First-principles data

AuGaHfO3 (P21/c); r2SCAN meta-GGA; mean atomic volume 12.7 Å³/atom
GaGe2Mn3Nb3 (P-62m); DFT-LDA; heat of formation -0.30 eV per atom
Al2Cu2FeLiO6 (R-3m); r2SCAN+U; heat of formation -2.21 eV per atom
MoO5Pt (Cmcm); r2SCAN+rVV10; heat of formation -1.32 eV per atom
MnIr4Ga (P-3m1); r2SCAN meta-GGA; net magnetic moment μ 0.00 Bohr magnetons per atom
Co3Ni (Pm-3m), u: 7.6, double counting: fixed, bands: r2scan, kelvin: 600; r2SCAN+DMFT at 600 K with U = 7.6 eV and a fixed double counting, paramagnetic; PM-state E_gap (DMFT) 0.0 eV; largest dynamically screened local magnetic moment along a single axis in the paramagnetic phase (DMFT) 0.77 μB; maximum DMFT instantaneous local moment √⟨m_z²⟩ 1.59 μB
AlAsCaO5 (C2/c); r2SCAN+rVV10; calculated density 4.12 g/cm3; energy above the convex hull of competing phases 23 meV/atom; cohesive energy Ec 5.54 eV per atom
Hf3Ta3Bi2 (R32), (0001) surface; r2SCAN meta-GGA; E_vac − EF 3.79 eV
Mn3S4 (C2/m); r2SCAN+rVV10; mean atomic volume 20.0 Å³/atom
Cu2TiTe2 (P-3m1); HSE06+D3; calculated band gap 1.37 eV
CsFeO2 (P21); r2SCAN+U; calculated density 4.51 g/cm3; energy above the convex hull of competing phases 62 meV/atom
Fe5Pd (P4/mmm); r2SCAN meta-GGA; mean atomic volume 12.5 Å³/atom